DFT results

La1 Li1 Se3 Sr1 (Imm2)
functional: r2SCAN+rVV10
volume: 27.9 Å³/atom